compound & symmetry & functional & density ρ [g/cm3] & energy relative to competing phases [meV/atom] & atomization energy per atom [eV/atom] & Fermi-level density of states [per eV per atom] \\
\hline
Na3PoTe2 & Cmcm & r2SCAN+rVV10 & 4.53 & 73 & 2.57 & 0.44 \\